Calculated properties

* amorphous Zr2Al2O7 with one added Rh atom, Fermi level at mid-gap: HSE06 on r²SCAN geometries (remark: not checked against measurements; a learned potential made the glass) preferred charge state 1 e
* unpassivated Ta(110) surface, reaction AlCl3 → AlCl2* + Cl* (dissociative adsorption), 1.23 nm² cell: RPBE//r²SCAN+rVV10 (remark: not checked against measurements) best-site reaction energy, separated reactants to product (best of the sites found) -2.24 eV
* amorphous phase of In-Ga-Zn-O with 1:3:2 cation stoichiometry, Zn atom (bonded to 4 O; 2.41 Å from the defect) at interstitial H (charge -1; as H on metal; nearest metals Ga at 1.6 Å, Zn at 2.3 Å, Zn at 2.4 Å, Ga at 2.7 Å and Zn at 3.1 Å): r2SCAN (remark: not checked against measurements; a learned potential made the glass; usually not the lowest form at this charge; without the cell's charged background, about 0.2 eV higher per unit of positive charge; with the core hole its sign may differ) initial-state chemical shift of the Zn 1s binding energy from its mean in the defect-free film 0.09 eV, initial-state chemical shift of the Zn 1s XPS binding energy from the same atom's defect-free value 0.09 eV
* reaction Ru(cymene)(tmm)* → Ru(CH2C(CH)CH2)(cymene)* + H* on Ru(0001) precovered with 5.0 O per nm², 1.59 nm² cell, cymene: p-cymene, tmm: trimethylenemethane: harmonic transition-state theory on RPBE//rev-vdW-DF2 (remark: the barrier may be too low, as DFT didn't follow the whole path; may be too fast, as any rise to the separated fragments isn't counted; the reactant is unbound in this method, so this means little) log10(k1/s⁻¹), forward step, T = 200 °C 8.3, log10(k1/s⁻¹), forward step, T = 300 °C 9.2, log10(k1/s⁻¹), forward step, T = 400 °C 9.9
* amorphous oxide of In and Ga in the atomic ratio 2:1, In atom (bonded to 5 O; 3.94 Å from the defect) at an O vacancy (charge +2; the missing O was bonded to 3 In; nearest metals In at 2.3 Å, In at 2.6 Å, Ga at 2.9 Å, In at 3.3 Å and Ga at 3.4 Å): r2SCAN (remark: not checked against measurements; a learned potential made the glass; without the cell's charged background, about 0.2 eV higher per unit of positive charge; with the core hole its sign may differ) initial-state chemical shift of the In 1s binding energy from its mean in the defect-free film -0.33 eV, initial-state chemical shift of the In 1s XPS binding energy from the same atom's defect-free value 0.11 eV
* amorphous phase of In-Ga-Zn-O with 1:1:2 cation stoichiometry, hydroxyl's O at an O vacancy holding two H (charge +2): HSE06 ΔSCF on r²SCAN geometries (remark: a learned potential made the glass; without the cell's charged background, about 0.2 eV higher per unit of positive charge; some sites include a lasting rearrangement of the glass) O 1s ⟨ΔEb⟩ over 8 sites (zero at the mean O binding energy of the film without defects) 1.68 eV, O 1s BE shift vs. the defect-free film's O mean (lowest of 8 sites) 1.16 eV, highest O 1s core-level shift among 8 sites, relative to the mean O 1s binding energy of the defect-free film 2.05 eV
* SiH3SiH2SiH2 adsorbed on Si-terminated tetragonal WSi2(112) precovered with 4.0 N(CH3)2 per nm², 1.24 nm² cell: rev-vdW-DF2 shortest Si_ads–Si_surf distance 2.37 Å, d_max(Si-H) within the adsorbate 1.50 Å, maximum Si-Si bond length within the adsorbate 2.36 Å
* the aqueous cleavage of the Si-O bond of Si-OH at a corner of the cube Si8O12, whose other corners bear H (a cluster model of SiO2) by HF2⁻, 3 further explicit waters, etchant at 1 mol/L, associative path: ωB97M-V/SMD//B3LYP-D4 (remark: this method missed its lab check) activation free energy at 25 °C (largest rise from the reactants or any earlier minimum) 57.6 kJ/mol, log10 of the pseudo-first-order Eyring rate constant per bond in s⁻¹ at 25 °C and 1 mol/L etchant 2.7, log k2 (Eyring, per bond, k2 in M⁻¹ s⁻¹, 25 °C, infinite dilution) 2.7
* niobium nitride (NbN) (No. 187), Li_Nb center: RPBE on r²SCAN geometries (remark: not checked against measurements) dissolution energy of Li with elemental bulk Li and Nb as reference states 1.98 eV
* amorphous SiO2 surface carrying 4.1 × 10¹⁴ OH/cm², band of the O-H stretch of OH bonded to Hf (the lower in wavenumber of 2 such; one mode per cell) at the reacting site before the step O-H* + O-Hf(OH)3* → (O)2Hf(OH)2* + H2O (earlier: HfCl4 binds at O-H and loses Cl as HCl, then H2O replaces the grafted group's Cl with OH, releasing HCl (three times)), 1.5 nm² cell: rev-vdW-DF2 (remark: not checked against measurements; one small patch, and a learned potential made the glass) surface-normal component of the infrared intensity per cell 29 km/mol
* amorphous phase of In-Ga-Zn-O with 3:2:1 cation stoichiometry, O atom (neighbours Ga at 1.84 Å (which has 4 O), Ga at 2.08 Å (6 O), In at 2.13 Å (4 O), In at 2.39 Å (6 O)), defect-free, quenched sample 5, 1 eV broadening, energy scale calibrated to ZnO's measured peak: r²SCAN with half a core hole (remark: not checked against measurements; a learned potential made the glass) X-ray absorption cross-section σ at O K-edge peak 1 of 3 0.78 Mb, O K-edge XANES peak height (absolute cross section, 2nd of 3 peaks) 1.11 Mb, σ_abs at the 3rd of 3 O K-edge peaks 1.25 Mb
* SrZrO3/BaZrO3 superlattice (perovskite structure, (111) orientation), 1 and 1 cation planes in turn, stress-free, space group Pmn21, pseudocubic axes a ≤ b ≤ c: PBEsol on r²SCAN+rVV10 geometries (remark: this method missed its lab check) optical relative permittivity parallel to a 4.79, high-frequency dielectric constant along b 4.82, electronic (ion-clamped) permittivity along c 4.82